At the r2SCAN with HSE06 band edges level, an aluminum-on-germanium substitution in pyrochlore yttrium digermanate (Fd-3m) (defect formation energy minimized over growth conditions) (remark: further charges may be stable) shows a formation energy with Fermi level at valence band top (charge +1) of 1.16 eV, a formation energy with Fermi level at valence band top (charge 0) of 1.69 eV and a formation energy with Fermi level at valence band top (charge -1) of 2.66 eV.
At the r2SCAN with HSE06 band edges level, As on Ga's site in α-quartz-type GaAsO4 (P3121) (in the growth that favours it most) (remark: further charges may be stable) shows a formation energy with Fermi level at valence band top (charge +2) of -4.36 eV, a formation energy with Fermi level at valence band top (charge +1) of -1.37 eV and a formation energy with Fermi level at valence band top (charge 0) of 0.93 eV.
At the r2SCAN with HSE06 band edges level, a hydrogen monovacancy in K3ErSi3O8(OH)2 (Pnma) (defect formation energy minimized over growth conditions) (remark: further charges may be stable) shows a formation energy with Fermi level at valence band top (charge 0) of 1.71 eV and a formation energy with Fermi level at valence band top (charge -1) of 3.65 eV.
At the r2SCAN+rVV10 with HSE06 band edges level, a selenium-on-tellurium antisite in Cu2HgSiTe2Se2 (C2) (defect formation energy minimized over growth conditions) shows a formation energy with Fermi level at valence band top (charge 0) of 0.06 eV.